DFT results

crystal & system & functional & remark & oxygen-17 quadrupolar coupling C_Q [MHz] \\
\hline
amorphous InGaZnO4 (cooled at 270 K/ps) & O atom (bonded to 3 In and 1 Ga; 2.89 Å from the defect) at interstitial H (charge +1; as a hydroxyl; nearest metals In at 2.6 Å, In at 2.7 Å, In at 2.8 Å, Ga at 2.8 Å and Zn at 2.9 Å) & HSE06 on r2SCAN geometries & such values missed their lab check; a learned potential made the glass; includes a lasting rearrangement of the glass & 2.16 \\